A sheet of Ga2TeSe (P63mc) (3 layers) was studied in DFT (LDA), where its hole effective mass m<sub>h</sub>* harmonically averaged over directions equals 1.654 m_e.